First-principles data

InAl3N3Sb (No. 156); LDA; near-Fermi-level density of states (DOS, window half-width ≈ 0.2 eV) 0.138 states/eV per atom
AgInSe2 (AISe) (No. 166), -1.5% [1-100] uniaxial strain; r²SCAN+rVV10; near-Fermi-level density of states (DOS, window half-width ≈ 0.2 eV) 0.228 states/eV per atom; Fermi-surface average of v_F 3.603 10⁵ m/s; strain-induced change in total energy 1.267 meV atom⁻¹; tension-positive uniaxial stress -1.224 GPa
Lu2Zr2Ag (I4/mmm); HSE06; near-Fermi-level density of states (DOS, window half-width ≈ 0.2 eV) 1.133 states/eV per atom
Ti2NbB2 (No. 127); PBEsol; near-Fermi-level density of states (DOS, window half-width ≈ 0.2 eV) 0.790 states/eV per atom; polycrystalline shear modulus in the Voigt-Reuss-Hill approximation 125.7 GPa; aggregate Young's modulus Y (VRH) 312.8 GPa; stiffness matrix element C11 414.0 GPa; stiffness matrix element C12 105.9 GPa; stiffness matrix element C13 120.1 GPa
CaVPt2Sn (No. 119); r2SCAN; near-Fermi-level density of states (DOS, window half-width ≈ 0.2 eV) 0.655 states/eV per atom
L12 NbCo3; r2SCAN; near-Fermi-level density of states (DOS, window half-width ≈ 0.2 eV) 0.747 states/eV per atom; Fermi-surface average of v_F 2.993 10⁵ m/s; isotropically averaged Drude plasma energy 4.673 eV; directionally averaged resistivity–mean free path product 9.925 10⁻¹⁶ Ω m²
MoRu7 (P-6m2); optB86b-vdW; near-Fermi-level density of states (DOS, window half-width ≈ 0.2 eV) 0.889 states/eV per atom
OsTlOCl4 (C2/m), +3% biaxial strain in the (100) plane; HISS; near-Fermi-level density of states (DOS, window half-width ≈ 0.2 eV) 0.286 states/eV per atom
TiAgNiAl (No. 216), constrained to the TiRhNiAl lattice; r2SCAN; near-Fermi-level density of states (DOS, window half-width ≈ 0.2 eV) 0.480 states/eV per atom; Fermi-surface average of v_F 3.530 10⁵ m/s; maximum local spin moment 0.000 Bohr magnetons; isotropically averaged Drude plasma energy 3.497 eV; directionally averaged resistivity–mean free path product 15.31 10⁻¹⁶ Ω m²
ScIr2CuB2 (Cmmm); optB86b-vdW; near-Fermi-level density of states (DOS, window half-width ≈ 0.2 eV) 0.514 states/eV per atom
ZrRu2In (No. 225); LDA; near-Fermi-level density of states (DOS, window half-width ≈ 0.2 eV) 1.030 states/eV per atom; Fermi-surface average of v_F 3.033 10⁵ m/s; polycrystalline shear modulus in the Voigt-Reuss-Hill approximation 79.95 GPa; aggregate Young's modulus Y (VRH) 212.9 GPa; stiffness matrix element C11 293.3 GPa; stiffness matrix element C12 169.2 GPa
NiCdGa (No. 38); r2SCAN; near-Fermi-level density of states (DOS, window half-width ≈ 0.2 eV) 0.422 states/eV per atom
Mn2CuGe (No. 123); r²SCAN+SOC; near-Fermi-level density of states (DOS, window half-width ≈ 0.2 eV) 0.667 states/eV per atom; maximum local spin moment 3.260 Bohr magnetons; maximum absolute local orbital moment 0.007 Bohr magnetons
Mg2Rh2P (P4/mbm); TM; near-Fermi-level density of states (DOS, window half-width ≈ 0.2 eV) 0.449 states/eV per atom
Sc6SiGeC2 (No. 225), -1.6% (001) biaxial strain; SCAN; near-Fermi-level density of states (DOS, window half-width ≈ 0.2 eV) 0.436 states/eV per atom
La4SnGe3 (No. 8), -3% (010) biaxial strain; PBEsol; near-Fermi-level density of states (DOS, window half-width ≈ 0.2 eV) 0.979 states/eV per atom; strain-induced change in total energy 22.11 meV atom⁻¹; average in-plane stress (tensile positive) -4.258 GPa
GaGe (P4/nmm); HSE12s; near-Fermi-level density of states (DOS, window half-width ≈ 0.2 eV) 0.396 states/eV per atom
Cu2VS4 (No. 111), +0.8% (001) biaxial strain; rVV10; near-Fermi-level density of states (DOS, window half-width ≈ 0.2 eV) 0.810 states/eV per atom; strain-induced change in total energy 0.898 meV atom⁻¹; average in-plane stress (tensile positive) 0.772 GPa
Ta2VRh (No. 123); HSE06; near-Fermi-level density of states (DOS, window half-width ≈ 0.2 eV) 0.651 states/eV per atom; Fermi-surface average of v_F 3.946 10⁵ m/s
CaAgZnSi2 (No. 119); PBEsol; near-Fermi-level density of states (DOS, window half-width ≈ 0.2 eV) 0.203 states/eV per atom; polycrystalline shear modulus in the Voigt-Reuss-Hill approximation 49.25 GPa; aggregate Young's modulus Y (VRH) 123.7 GPa; stiffness matrix element C11 147.9 GPa; stiffness matrix element C12 37.02 GPa; stiffness matrix element C13 55.96 GPa
In2SnSb (R3m); MS1; near-Fermi-level density of states (DOS, window half-width ≈ 0.2 eV) 0.444 states/eV per atom; Fermi-surface average of v_F 8.238 10⁵ m/s
Hf3CO2 (Immm), +2% biaxial strain in the (001) plane; vdW-DF-cx; near-Fermi-level density of states (DOS, window half-width ≈ 0.2 eV) 0.337 states/eV per atom
Nb3Si2 (No. 127); r2SCAN; near-Fermi-level density of states (DOS, window half-width ≈ 0.2 eV) 0.599 states/eV per atom
AgIn4 (C2/m); HSE06; near-Fermi-level density of states (DOS, window half-width ≈ 0.2 eV) 0.352 states/eV per atom